First-principles data

A neutral missing sodium atom in monoclinic NaFeO2 (C2/m) (simulation box of 32 atoms) was studied in SCAN, where its total magnetic moment per cell equals 3 μ_B and its largest local magnetic moment (spin contribution) equals 4.086 μ_B.

Within PBEsol, a neutral missing gallium atom in tetragonal ordered AgAl0.5Ga0.5S2 (I-4) (simulation box of 32 atoms) (remark: doubtful) is found to have a total magnetic moment per cell of 0.271 μ_B and a largest local magnetic moment (spin contribution) of 0.022 μ_B.